First-principles data

Crystal, Case, Theory, Remark, Result
low-density a-InGaZnO4 model with ρ = 5.24 g·cm⁻³, "In atom (bonded to 5 O; 2.60 Å from the defect) at an O vacancy holding two H (charge 0; as two H on metals; the missing O was bonded to 2 Ga and 2 Zn; nearest metals Ga at 1.8 Å, Zn at 2.1 Å, Ga at 2.7 Å, Zn at 2.7 Å and Zn at 3.6 Å)", LAK on r²SCAN geometries, "such values missed their lab check, which had only other elements; a learned potential made the glass; includes a lasting rearrangement of the glass; the sign means little, as η is near 1", quadrupole coupling C_Q of ¹¹⁵In 230 MHz
amorphous 1:1:2 indium-gallium-zinc oxide, "In atom (bonded to 6 O at 2.09 to 2.26 Å), defect-free, quenched sample 2", LAK on r²SCAN geometries, "such values missed their lab check, which had only other elements; a learned potential made the glass; the sign means little, as η is near 1", quadrupole coupling C_Q of ¹¹⁵In -215 MHz
amorphous 5:1:3 indium-gallium-zinc oxide, "In atom (bonded to 5 O; 3.78 Å from the defect) at an O vacancy holding one H (charge +1; as H on metal; the missing O was bonded to 3 In and 1 Zn; nearest metals Zn at 1.6 Å, In at 2.1 Å, In at 2.6 Å, Zn at 3.0 Å and In at 3.0 Å)", LAK on r²SCAN geometries, "such values missed their lab check, which had only other elements; a learned potential made the glass", quadrupole coupling C_Q of ¹¹⁵In -215 MHz
amorphous oxide of In and Ga in the atomic ratio 2:1, "In atom (bonded to 4 O at 2.04 to 2.07 Å), defect-free, quenched sample 1", r²SCAN, "such values missed their lab check, which had only other elements; a learned potential made the glass; the sign means little, as η is near 1", quadrupole coupling C_Q of ¹¹⁵In 105 MHz; field-gradient asymmetry η 0.97